Simulation summary

Compound	Symmetry	System	Theory	Result
rubidium indium oxide (RbInO2)	R-3m, rhombohedral	carriers: electrons	a model fitted to full electron-phonon transport (PBEsol, on bands fitted to HSE06's)	optimized power factor S²σ for electron doping (directional mean, model calibrated on full matrix elements) 3.0 μW/(cm K²)
sodium samarium selenide (NaSmSe2)	R-3m, rhombohedral	-	a model fitted to full electron-phonon transport (PBEsol, on bands fitted to HSE06's)	optimized power factor S²σ for electron doping (directional mean, model calibrated on full matrix elements) 9.5 μW/(cm K²); p-type PF_max (averaged over directions, model fitted to full electron-phonon matrix elements) 11 μW/(cm K²)
calcium cadmium oxide (Ca4CdO5)	I4/m, tetragonal	carriers: electrons	a model fitted to full electron-phonon transport (PBEsol, on bands fitted to HSE06's)	optimized power factor S²σ for electron doping (directional mean, model calibrated on full matrix elements) 3.3 μW/(cm K²)
sodium tantalum selenide (NaTaSe2)	P6_3/mmc, hexagonal	carriers: electrons	a model fitted to full electron-phonon transport (PBEsol, on bands fitted to HSE06's, with spin-orbit coupling)	optimized power factor S²σ for electron doping (directional mean, model calibrated on full matrix elements) 41 μW/(cm K²)